First-principles data

Crystal & Symmetry & System & Functional & Remark & Result \\
\hline
MgZn$_{7}$Se$_{8}$ & F$\bar{4}$3m, cubic & point defect $\mathrm{Y_{Mg}}$, atomically ordered alloy & r²SCAN & - & nearest-neighbor Y-Se distance (charge state +1) 2.69 Å; displacement of Y from the lattice site in charge state +1 0.04 Å \\
wurtzite GaN & P63mc & Fe on Ga's site next to interstitial F, net spin 3 μB at charge +1 and 4 μB at charge 0, in a metastable form at charge +1 & HSE06 & the same atoms are lower as another defect; the pair isn't bound at some charges; one charge would lose its carrier to a band & ΔQ in the one-dimensional configuration coordinate diagram (+1/0) 1.03 amu^½ Å; maximum atomic displacement between charge states +1 and 0 0.05 Å \\
monoclinic HfO$_{2}$($\bar{1}$11) hydroxylated to 2.3 bridged and 2.3 terminal OH groups/nm² & - & surface Hf atom (bonded to 6 O, and to I of the adsorbate; 1.6 Å below the adsorbate-free surface's top heavy atom; one of 3 alike) beside intact adsorbed TiI4, adsorbed at an areal density of 0.76/nm² & PBEsol ΔSCF on r2SCAN+rVV10 geometries & its lab check passed, but had no case like this; its calibration, in a metal, may not carry over; a bond of the surface opens; less sure for a transition metal in a compound & binding energy E$_{b}$ of the hafnium 4f7/2 level with respect to the vacuum level of the surface without adsorbates (calibrated to one measured line) 21.10 eV \\
TiRuP & P$\bar{6}$2m, hexagonal & - & RPBE + Boltzmann transport & the same calculation in r2SCAN missed its lab check; the phonons aren't converged; the lattice has imaginary phonons at 295 K in one or more functionals; the mean free path is too short for Boltzmann transport to be reliable & electron mean free path λ along a at 295 K, from the ρλ product and the phonon-limited resistivity 0.362 nm; c-axis electron mean free path at 295 K, ρλ/ρ$_{ph}$ 0.370 nm; current-weighted electron mean free path along the a axis at 295 K 0.476 nm; electron mean free path along [001], weighted by contribution to the current, at 295 K 0.471 nm \\
O_i near the a-HfO$_{2}$/a-SiO$_{2}$ interface & - & depth 5.0 Å in amorphous SiO$_{2}$ measured from interface 1, bonds to 1 O and 1 Si in the 0 charge state and to 2 Si in the -2 state & TASK & one site in one model; shallow levels aren't counted & q(E$_{F}$ = E$_{VBM}$), a-HfO$_{2}$ 0.00 e; stable charge state with the Fermi level at the conduction band minimum of a-HfO$_{2}$ -2 e \\
Ge in bcc W at the Σ = 3 symmetric tilt boundary, GB plane (112), rotation axis [1$\bar{1}$0] & - & 1 solute atom per 0.74 nm² & RPBE & the same calculation in r2SCAN missed its lab check & solute binding energy at the most stable site relative to a substitutional site in bulk W, negative if bound -0.44 eV \\
Ti-doped α-Ga$_{2}$O$_{3}$ (R-3c) with 3.12% of the Ga sites substituted (1.3×10²¹ cm⁻³) & - & neutral dopants repeated periodically, r2SCAN lattice constants of the undoped host, site symmetry 1, SOC neglected & r²SCAN & not checked against measurements; another form is close in energy, and other methods may prefer it; one dopant per cell can't show mixed charge states; dopant states pin the Fermi level, so the carrier count is an estimate & number of conduction-band electrons per donor 0.03 \\
amorphous ZrF4 & - & reaction Zr* + 4 F* + pyridine(g) → Zr vacancy + ZrF4(py)(g) (py = pyridine) at a top Zr atom (originally bonded to 6 F), 1.39 nm² cell & RPBE//r2SCAN+rVV10 & not checked against measurements; one site of one small amorphous model & ΔE$_{overall}$ per atom removed 0.69 eV \\
interstitial Cl in amorphous In-Ga-Zn oxide (In:Ga:Zn = 1:2:1) & - & charge -1, as a chloride ion, with Cl bonded to Ga at 2.39 Å, Zn at 2.43 Å & r²SCAN & a learned potential made the glass & highest harmonic LVM wavenumber of the defect in a rigid host 264 cm⁻¹; q$_{Bader}$ of that Cl -0.67 e \\
alpha-Al$_{2}$O$_{3}$ & R$\bar{3}$c, rhombohedral & $\mathrm{C_{Al}}$–$\mathrm{Ga_{Al}}$, lowest formation energy configuration for each q & HSE06 & the supercell may bias an open shell's anisotropy; not checked against measurements & dE_f/dε_∥ ((001) biaxial strain, tension positive, charge state +3, E$_{F}$ = E$_{VBM}$) 108 meV/%; lowest slope of formation energy vs. tensile strain among defect orientations, uniaxial stress along [100], charge +3, Fermi level at the valence band maximum 31 meV/%; formation energy change per unit tensile strain under [100] uniaxial stress, highest value over orientations, q = +3, E$_{F}$ at the valence band maximum 50 meV/% \\
La$_{2}$O$_{3}$(0001) (hexagonal, hydroxylated, 10.0 OH/nm²) & - & surface O atom (bonded to 2 La, and to Ta of the adsorbate; level with the adsorbate-free surface's top heavy atom) beside the adsorbed product of the step O-Ta(NMe2)4* + H2O → O-Ta(NMe2)3(OH)* + HNMe2 (earlier: Ta(NMe2)5 binds at O-H and loses NMe2 as HNMe2), adsorbed at an areal density of 0.83/nm² & r2SCAN ΔSCF on r2SCAN+rVV10 geometries & its lab check passed, but had no case like this; one of several forms of this termination; the surface is metastable, as it has a lower form; the product may have lower forms; a little less sure, as it converged slowly & binding energy E$_{b}$ of the oxygen 1s level with respect to the vacuum level of the surface without adsorbates (calibrated to one measured line) 532.78 eV \\
FE PbTiO$_{3}$ (tetragonal, P4mm, (001) orientation) between the Ni-terminated faces of two NiAl(001) electrodes shorted together & - & N = 16 cation planes, terminations TiO$_{2}$ (bottom) and PbO (top), NiAl electrodes, CsCl structure, in-plane lattice set by the film, sharp interfaces, single domain, P toward the top interface & r2SCAN+rVV10 & not checked against measurements & P$_{z}$(film center)/P$_{z}$(bulk) 93 % \\
amorphous In-Ga-O with In:Ga = 2:1 & - & O atom (bonded to 3 In and 1 Ga; 3.84 Å from the defect) at an O vacancy (charge +2; the missing O was bonded to 3 In; nearest metals In at 2.2 Å, In at 2.3 Å, In at 2.5 Å, In at 3.4 Å and In at 3.4 Å) & LAK on r2SCAN geometries & such values missed their lab check; a learned potential made the glass & NQCC C_Q for ¹⁷O -2.47 MHz \\
TiSi & Pnma, orthorhombic & interstitial Mo ($\mathrm{Mo_{i}}$) diffusion, lattice constants b < c < a & optB86b-vdW on r2SCAN geometries & not checked against measurements & migration barrier E$_{m}$ (∥ [010]) 0.73 eV; migration barrier in all three dimensions 1.05 eV; highest saddle-point energy along the Mo diffusion path relative to bulk Mo 5.95 eV; energy of the true interstitial relative to the lowest-energy configuration, in which it occupies a host site 0.12 eV; activation energy for migration as a true interstitial, with no stop on a host atom's site 0.60 eV \\
(101) surface of α-cristobalite SiO$_{2}$ with a single-silanol density of 4.9 nm⁻² & - & C atom (in a molecule with no bond to the surface; bonded to 2 H, N and C; one of 2 alike) of intact adsorbed SiH3(NEt2), adsorbed at an areal density of 0.61/nm² & r2SCAN+rVV10 & - & r(C-H) 1.09 Å; r(C-N) 1.48 Å; interatomic distance between bonded C atoms 1.52 Å; height h above the top non-H atom of the adsorbate-free slab 1.2 Å \\
CHCCHCC* → CCCHCC* + H* on Al-precovered Al/Co-terminated CoAl(110) (14.3 Al/nm²) & - & surface cell area 0.91 nm² & RPBE//rev-vdW-DF2 & not checked against measurements; the surface itself rearranges & energy of reaction with all species adsorbed separately -0.17 eV \\
aqueous oxidation of the Si-Si bond of Si(BH3⁻)(SiH3)(OH)-SiH3 (a cluster model of silicon with boron) by H2O2 & - & 3 further explicit waters, etchant at 1 mol/L, a second alternative to the lowest path found, multistep oxidation & r2SCAN-D4/SMD//B3LYP-D4 & this method missed its lab check; rough, as a constrained structure stands in for a saddle & Gibbs energy of activation at 25 °C taken as the largest increase from the reactants or any preceding minimum 84.8 kJ mol⁻¹ \\
bare anatase TiO2(101) & - & C atom (bonded to 3 H and C) of intact adsorbed acetic acid, coverage 0.86 per nm² & r2SCAN+rVV10 & - & r(C-H) 1.09 Å; interatomic distance between bonded C atoms 1.49 Å; height h above the top non-H atom of the adsorbate-free slab 3.0 Å \\
Co(acac)2 adsorbed on Si-terminated CoSi2(111) precovered with 6.1 Co per nm² & - & 1.49 nm² cell, acac: acetylacetonate & rev-vdW-DF2 & - & adsorbate net charge from Bader charge analysis -0.61 e; ΔΦ$_{ads}$ -0.78 eV; maximum harmonic vibrational wavenumber of the adsorbate 3111 cm⁻¹ \\
reaction Ru(acac)2(CO)2* + O* → Ru(acac)(CO)2* + CH3C(O)2CHC(CH3)O* on Ru(0001) & - & acac: acetylacetonate & harmonic transition-state theory on rev-vdW-DF2 & this method missed its lab check on barriers; a ligand is bound by another atom than usual; only an estimate, as no saddle converged & log10 of the reverse rate constant in s⁻¹ at 300 °C, per site at unit coverages 1.5 \\
OH⁻ cleavage of Si-C in Si(OH)$_{3}$-C$_{6}$H$_{5}$(aq), a cluster model of a low-κ film as made or after plasma & - & 3 additional explicit water molecules, 1 M etchant, associative mechanism & r2SCAN-D4/SMD//B3LYP-D4 & this method missed its lab check & reactant-complex free energy at 25 °C, referenced to the free reactants -16.8 kJ mol⁻¹; G$_{rel}$ of the 1st TS (forming Si–O bond, 25 °C, zero at separated reactants) 34.3 kJ mol⁻¹; free energy of the adduct intermediate relative to the isolated reactants at 25 °C 20.4 kJ mol⁻¹; ΔG of TS2 vs. separated reactants (Si–C cleavage + H transfer, 25 °C) 101.8 kJ mol⁻¹; Gibbs energy ΔG of the post-reactive complex relative to the reactants at infinite separation (25 °C) -114.1 kJ mol⁻¹ \\
amorphous-phase TiSi$_{2}$O$_{6}$ & - & reaction Si-O + H2O → Si-OH + H-O of one molecule with one Si-O bond, single site picked for low TS energy, d(Si–O) = 1.66 Å, attacked Si coordination 4 O, leaving O coordination 1 Si + 1 Ti, ∠Si–O–Ti = 142° & transition-state theory on r2SCAN+rVV10 & not checked against measurements; a learned potential made the glass; other bonds change too; may be several orders of magnitude too high; the search is unsure in glasses with a metal; rough, as the saddle's unstable mode wasn't resolved; no tunnelling or back reaction & log10 of the first-order rate constant in s⁻¹ at 25 °C for a molecule adjacent to the bond 7.0 \\
Pt in place of one N atom 4.8 Å below the N-terminated ε-TaN(10-11) surface & - & - & BEEF-vdW on rescaled rev-vdW-DF2 geometries & the same calculation in rev-vdW-DF2 missed its lab check on pure metals & defect formation energy of substitutional Pt at N site, referenced to elemental solid Pt and gaseous NH$_{3}$ minus 3/2 H$_{2}$ 6.58 eV \\
h-BN-like ZnS with 25% Cd substitution on the cation sublattice, layers constrained to be planar & - & cell and ions relaxed to zero stress, single Zn$_{36}$Cd$_{12}$S$_{48}$ SQS cell & r2SCAN+rVV10 & not checked against measurements & a-axis lattice parameter 4.045 Å; unit-cell dimension along the c axis 5.805 Å \\